{"compound": "low-density amorphous structure of InGaZnO4 at 5.24 grams per cubic centimetre", "system": "O atom (bonded to 1 In, 2 Ga and 1 Zn at 1.93 to 2.27 Å), sample 3, generated by quenching, no defect introduced", "method": "DFT (r2SCAN)", "remark": "such values missed their lab check; a learned potential made the glass", "¹⁷O quadrupole coupling C_Q (eQV_zz/h) [MHz]": 1.03, "asymmetry parameter η of the electric field gradient tensor": 0.19}
{"compound": "alpha-quartz silicon dioxide", "system": "Al at the Si position, charge -1, C2 symmetry, atom: the defect's Al, with 4 O as neighbours", "method": "DFT (r2SCAN)", "highest single-atom vibrational wavenumber with all other atoms frozen [cm-1]": 581, "single-atom vibrational frequency along the axis of intermediate stiffness with all other atoms frozen [cm-1]": 559, "single-atom vibrational frequency in the softest direction with all other atoms frozen [cm-1]": 546}